Computed values

PET-MAD-S 1.6 (machine-learned potential) run on 4H-SiC [P63mc], started as P63mc (form 2) finished: relative total energy (P3m1 phase taken as zero) = 0.46 meV atom⁻¹